First-principles data

Calculations on a vanadium-for-C substitution in 3C-SiC in F-43m (Q = +1 e, N_unpaired = 2, V shifted off the lattice site (quasi-interstitial with adjacent vacancy), free-carrier scattering omitted, N_defect = 1 x 10^20 cm^-3) with PBEsol (partly with r2SCAN force constants) + T-matrix and Boltzmann transport (remark: the same calculation in r2SCAN missed its lab check on dopants that give free carriers; the defect's scattering is probably a little low; leaves out scattering by the defect's spin or reorientation; sensitive to a small gap between the defect's levels) yield a mean phonon-defect scattering rate (2 THz) of 2.3 ns⁻¹, a mean phonon-defect scattering rate (3 THz) of 250 ns⁻¹, a mean phonon-defect scattering rate (4 THz) of 41 ns⁻¹, a mean phonon-defect scattering rate (6 THz) of 210 ns⁻¹, a mean phonon-defect scattering rate (8 THz) of 210 ns⁻¹ and a mean phonon-defect scattering rate (12 THz) of 210 ns⁻¹.